DFT results

Formula; Space group; Case; Theory; Remark; Result
Ca₈IrGa₂; C2/m, #12; -; r2SCAN; -; "gallium electric field gradient (Vzz) -5.08 ×10²¹ V/m²; gallium electric field gradient (EFG) asymmetry parameter 0.72; modulus of the gallium nuclear quadrupole coupling e²Qq/h 21.0 MHz; highest-frequency Ga NQR line 11.4 MHz"
C₁₄H₂₀N₆O₈S₂Zn; P1̄, #2; -; r2SCAN+rVV10; -; "modulus of elasticity in shear 7.6 GPa; Young modulus 20.2 GPa; Poisson's ratio (μ) 0.33; density 1.78 g/cm3; bulk modulus (K) 14.0 GPa; universal elastic anisotropy index 7.5"
Ca₂Pd₅Ga₂Al; P4/mbm, #127; -; r2SCAN; -; "calcium 3d density of states at the Fermi energy per eV per calcium atom 0.20; palladium 4d density of states at the Fermi energy per eV per palladium atom 0.17; gallium 4s density of states at the Fermi energy per eV per gallium atom 0.091; gallium 4p density of states at the Fermi energy per eV per gallium atom 0.42; aluminum 3p density of states at the Fermi energy per eV per aluminum atom 0.29"
RbNaNp₂Br₈; P1̄, #2; -; r2SCAN+rVV10; -; atomic volume 36.3 Å3/atom
Y₅PdTe₄; I4/m, #87; -; r2SCAN+rVV10; -; bulk modulus 60 GPa
Mg₂NH; I4₁/amd, #141; -; r2SCAN; -; E_f -0.73 eV/atom
Ti₄CrGa₃; I4/mmm, #139; -; r2SCAN; -; net magnetization 0.00 μB per atom
Ba3SiO; Imma; -; r2SCAN with spin–orbit coupling; -; "spin-orbit-induced spin splitting in the valence band 0.00 meV; linear-in-k valence-band spin-splitting parameter 0.00 eV Å; conduction-band spin splitting Δc 0.00 meV; spin-splitting parameter α of the conduction band 0.00 eV Å"
SrMnF₄; Cmc2₁, #36; -; r2SCAN+U; -; "electron density-of-states effective mass 0.60 m_0; CB effective density of states at 300 K 1.2e+19 cm⁻³; energy difference from the first conduction band to the next with the same spin 1.59 eV; mh 17 m_0; m*_DOS,h 25 m_0; NV (300 K) 3.1e+21 cm⁻³"
La₈Sb₃AsTe₄; R3̄m, #166; -; r2SCAN+rVV10; -; atomic volume 33.6 Å3/atom
Rb₃Sc₃US₈; R3̄m, #166; -; r2SCAN+rVV10; -; net magnetization 0.00 μB per atom
LaYRu₂Sn₂; Cm, #8; -; r2SCAN; -; "mean Bader atomic volume of lanthanum 22.5 Å³; mean Bader atomic volume of yttrium 17.0 Å³; mean Bader atomic volume of ruthenium 23.4 Å³; mean Bader atomic volume of tin 26.8 Å³"
C₁₄H₈N₄S₆; P1̄, #2; -; r2SCAN+rVV10; -; "C–H nearest-neighbor distance 1.09 Å; C–N nearest-neighbor distance 1.15 Å; C–C nearest-neighbor distance 1.35 Å; C–S nearest-neighbor distance 1.73 Å"
Y3Zn9Al2; Immm; -; r2SCAN; metallic, and in good metals electrons carry most of the heat; "bulk/shear modulus ratio 1.60; vl 5.05 km/s; sound velocity vT (shear mode) 2.95 km/s; average acoustic velocity 3.27 km/s; Debye characteristic temperature 374 K; theoretical minimum κL 0.90 W m-1 K-1"
elpasolite Cs₂NaYBr₆; -; -; r2SCAN+rVV10; -; electron effective mass m* 1.70 m_0
Cs₃Pr₂SmTe₆; C2/m, #12; -; r2SCAN+rVV10; -; atomic volume 41.2 Å3/atom
Tl₂PbHfS₄; C2/c, #15; -; r2SCAN+rVV10; -; "elastic constant C44 35.0 GPa; elastic constant C55 34.4 GPa; elastic constant C66 21.8 GPa; elastic constant C15 -8.0 GPa; elastic constant C25 10.2 GPa; elastic constant C35 -9.8 GPa"
Ca₃Cu₃(PO₄)₄; P2₁/c, #14; -; r2SCAN+U; -; "Cu 3d orbital occupancy per atom 9.2; occupied Cu 3d band center relative to the valence band maximum -3.32 eV; P 3p orbital occupancy per atom 1.0; occupied P 3p band center relative to the valence band maximum -5.11 eV; O 2p orbital occupancy per atom 5.1; occupied O 2p band center relative to the valence band maximum -2.96 eV"
Nb2Fe3Si; P63/mmc; -; r2SCAN; -; DOS at EF 0.94 per eV per atom
ScMoO₄Cl; C2/m, #12; -; r2SCAN; -; "Mo–O nearest-neighbor distance 1.76 Å; Sc–O nearest-neighbor distance 2.06 Å; Sc–Cl nearest-neighbor distance 2.52 Å"
Cd₂(PO₄)(OH); P1̄, #2; -; r2SCAN; -; "O 2p orbital occupancy per atom 5.2; occupied O 2p band center relative to the valence band maximum -2.79 eV"
Cr2Rh6Ir; C2/m; -; r2SCAN; -; "chromium electric field gradient (Vzz) -0.75 ×10²¹ V/m²; chromium electric field gradient (EFG) asymmetry parameter 0.75; modulus of the chromium nuclear quadrupole coupling e²Qq/h 2.72 MHz; highest-frequency Cr NQR line 1.48 MHz"
Ge4Se3S; P-1; -; r2SCAN+rVV10; -; "elastic constant C11 85.5 GPa; elastic constant C12 12.8 GPa; elastic constant C13 10.2 GPa; elastic constant C22 96.2 GPa; elastic constant C23 9.8 GPa; elastic constant C33 48.2 GPa"
C₂₁H₁₅NO₃; P1̄, #2; -; r2SCAN+rVV10; -; "nitrogen electric field gradient (Vzz) -8.91 ×10²¹ V/m²; nitrogen electric field gradient (EFG) asymmetry parameter 0.14; modulus of the nitrogen nuclear quadrupole coupling e²Qq/h 4.40 MHz; highest-frequency N NQR line 3.46 MHz"
Sr₂Ag₃In₄Al; P4̄m2, #115; -; r2SCAN; -; DOS at EF 0.42 per eV per atom
La₂Pt₃Ga₄Sn; P4̄m2, #115; 119Sn Mössbauer resonance; r2SCAN; -; "isomeric shift of Sn referred to CaSnO₃ or SnO₂ 1.82 mm/s; ΔEQ(Sn) 1.26 mm/s; tin electric field gradient (Vzz) -15.2 ×10²¹ V/m²; tin electric field gradient (EFG) asymmetry parameter 0.00"
Ag2PF6; C2/c; -; r2SCAN; -; "silver 4d density of states at the Fermi energy per eV per silver atom 0.008; phosphorus 3p density of states at the Fermi energy per eV per phosphorus atom 0.00; fluorine 2p density of states at the Fermi energy per eV per fluorine atom 0.001"
Ni₃RuPt; P1̄, #2; -; r2SCAN; -; "Ru magnetic moment 0.94 μB; Pt magnetic moment 0.27 μB"
CaAu₃Al₇; R3̄c, #167; -; r2SCAN; -; "ωp 3.78 eV; rms electron group velocity at EF 4.98 ×10⁵ m/s; bulk resistivity × electron mean free path 18.4 ×10⁻¹⁶ Ω m²; ωp,min 3.19 eV; ωp,max 4.04 eV; ρλ product along the best axis 16.6 ×10⁻¹⁶ Ω m²"
Pt₅B₂; C2/c, #15; -; r2SCAN; -; "density of states at the Fermi level with spin-orbit coupling 0.33 per eV per atom; cohesive energy with SOC 5.60 eV/atom"
serrabrancaite (MnPO₄·H₂O); -; -; r2SCAN+U; -; "largest local spin moment inside an integration sphere 3.34 μB; energy change from the most favourable altermagnetic order to the most favourable competing order -4.1 meV per magnetic atom"
SmGdO₂Cl₂; P4mm, #99; -; r2SCAN; -; total magnetic moment without the Sm 4f contribution 0.00 μB per formula unit